Calculated properties

- h-BN [P6₃/mmc, hexagonal], V_B-N_B associate, at the measured lattice, charge 0, spin 1/2, about Cs symmetry, nucleus: B with 3 N at 1.39 to 1.49 Å, 1.39 Å from the atom with the most spin: DFT-HSE06 CQ(¹¹B) 3.37 MHz, nuclear quadrupole coupling asymmetry η 0.38, local spin population from Voronoi analysis 0.013 electrons, s-orbital spin population in the atom's PAW sphere 0.002 electrons, net p-electron spin within the atom's projector augmented-wave sphere 0.004 electrons
- 4H-SiC [P6₃mc, hexagonal], Cl_C-B_C associate, 4H polytype, charge -1, spin 1/2, on the hexagonal site of C and the quasi-cubic site of C, about C1 symmetry, nucleus: B with 4 Si at 1.86 to 1.93 Å, part of the defect, 5.34 Å from the atom with the most spin: DFT-HSE06 CQ(¹¹B) -0.38 MHz, nuclear quadrupole coupling asymmetry η 0.13, local spin population from Voronoi analysis 0.002 electrons, net p-electron spin within the atom's projector augmented-wave sphere 0.001 electrons